[r²SCAN] interstitial O in a stack of amorphous Al2O3 between Mo(110) electrodes with 6.2 more O per nm², 3.3 Å into the electrode, measured from interface 1, 8.9×10¹³/cm² (remark: one site in one model; only its sign was checked against measurements): ΔΦB,n (> 0 when the effective work function increases) = 0.01 eV
[r²SCAN] interstitial H in a stack of monoclinic HfO2(010) between TiN(001) electrodes with 7.5 more O per nm², 2.1 Å from the electrode's outer plane at interface 1, 9.4×10¹³ per cm² (remark: one site in one model; only its sign was checked against measurements): ΔΦB,n (> 0 when the effective work function increases) = -0.01 eV